Calculated properties

| compound | case | theory | remark | result |
|---|---|---|---|---|
| SiHCl3 adsorbed on amorphous Si3N4 with 4.3 NH2 and 4.3 NH per nm² | coverage 0.86 per nm², intact | r2SCAN+rVV10 | one small patch, and a learned potential made the glass; the surface is metastable, as it has a lower form | Bader charge on the adsorbate (net, positive for electron loss) -0.05 e; vacuum-level change caused by the adsorbate 1.10 eV |
| H2 on Ni/Si-terminated NiSi(111) with 10.4 preadsorbed Si atoms per nm² | 1.16 nm² of surface per periodic cell | rev-vdW-DF2 | - | Bader charge on the adsorbate (net) -0.02 e; work-function difference between the surface with and without the adsorbate 0.00 eV; highest harmonic wavenumber of the adsorbate 4245 cm-1 |
| clean monoclinic WO3(001) substrate after HfCl4 adsorption | adsorbed as the whole molecule, 0.92 per square nanometre | r2SCAN+rVV10 | - | Bader charge on the adsorbate (net, positive for electron loss) 0.12 e; vacuum-level change caused by the adsorbate 0.68 eV |
| Ti(HN(CH3)2)(N(CH3)2)2Cp(NH) adsorbed on N/Ti-terminated TiN(100) | - | rev-vdW-DF2 | - | Bader charge on the adsorbate (net) -0.95 e; ΔΦ upon adsorption (1 adsorbate per 1.34 nm²) -0.21 eV; highest harmonic wavenumber of the adsorbate 3424 cm-1 |
| adsorbed SiH2 on Co/Si-terminated CoSi2(110) | - | rev-vdW-DF2 | - | Bader charge on the adsorbate (net) -0.03 e; ΔΦ upon adsorption (1 adsorbate per 1.21 nm²) -0.18 eV; highest harmonic wavenumber of the adsorbate 2129 cm-1 |
| Co(CO) adsorbed on Co/Si-terminated CoSi(100) precovered with 12.8 Si per nm² | 1.17 nm² cell | rev-vdW-DF2 | - | Bader charge on the adsorbate (net) -0.48 e; work-function difference between the surface with and without the adsorbate 0.20 eV; highest harmonic wavenumber of the adsorbate 1969 cm-1 |
| SiCl2I* on Si-terminated TiSi2(021) (C49 phase, cell with a < c < b) | - | rev-vdW-DF2 | the surface itself rearranges; a bond is so stretched that an adsorbate may be little more than its pieces; some starts fell apart, so it may be short-lived | Bader charge on the adsorbate (net) -0.79 e; ΔΦ upon adsorption (1 adsorbate per 1.36 nm²) 0.05 eV; highest harmonic wavenumber of the adsorbate 484 cm-1 |
| EtOH adsorbed on Mo(110), with half a layer of O in threefold hollows (2×1) | adsorbed as the whole molecule, 0.89 per square nanometre | r2SCAN+rVV10 | - | Bader charge on the adsorbate (net, positive for electron loss) 0.07 e; ΔΦ_ads -1.05 eV |
| CHOH* on Ru(10-11) | - | rev-vdW-DF2 | some starts fell apart, so it may be short-lived | Bader charge on the adsorbate (net) -0.39 e; ΔΦ upon adsorption (1 adsorbate per 0.93 nm²) -0.41 eV; highest harmonic wavenumber of the adsorbate 3510 cm-1 |
| N adatom on clean RuO2(110) | areal density of adsorbates: 0.85 nm⁻² | r2SCAN+rVV10 | the slab's magnetism is unchecked; the slab's magnetism is probably much exaggerated; at best metastable, as a reacted form is lower in r2SCAN+rVV10 | Bader charge on the adsorbate (net, positive for electron loss) -0.37 e; ΔΦ_ads 0.17 eV; absolute net spin population of the adsorbate from Hirshfeld analysis 0.00 μ_B |
| SiI4 adsorbed on Si(100)-(2×1), with one H on each dimer atom | coverage 0.85 per nm², intact | r2SCAN+rVV10 | - | Bader charge on the adsorbate (net, positive for electron loss) 0.02 e; vacuum-level change caused by the adsorbate -0.04 eV |
| CH2C(O)CHC(CH)O adsorbed on Pt(111) | - | rev-vdW-DF2 | - | Bader charge on the adsorbate (net) -0.36 e; ΔΦ upon adsorption (1 adsorbate per 1.29 nm²) 0.00 eV; highest harmonic wavenumber of the adsorbate 3088 cm-1 |
| O2 adsorbed on the clean α-MoO3(010) surface | adsorbed as the whole molecule, 0.77 per square nanometre | r2SCAN+rVV10 | - | Bader charge on the adsorbate (net, positive for electron loss) 0.00 e; vacuum-level change caused by the adsorbate -0.05 eV; absolute net spin population of the adsorbate from Hirshfeld analysis 1.97 μ_B |
| B2H6 adsorbate on a clean TiO2(101) substrate (anatase phase) | adsorbed as the whole molecule, 0.86 per square nanometre | r2SCAN+rVV10 | - | Bader charge on the adsorbate (net, positive for electron loss) 0.03 e; vacuum-level change caused by the adsorbate -0.29 eV |
| O2 adsorbed on hydroxylated rutile SnO2(110), with 4.7 terminal OH and 4.7 bridging OH per nm² | coverage 0.78 per nm², intact | r2SCAN+rVV10 | - | Bader charge on the adsorbate (net, positive for electron loss) -0.01 e; vacuum-level change caused by the adsorbate -0.01 eV; absolute net spin population of the adsorbate from Hirshfeld analysis 1.98 μ_B |
| Al(CH3)F surface species on an Al3Ti(110) slab with aluminum termination | - | rev-vdW-DF2 | - | Bader charge on the adsorbate (net) -0.53 e; ΔΦ upon adsorption (1 adsorbate per 1.4 nm²) 0.04 eV; highest harmonic wavenumber of the adsorbate 3007 cm-1 |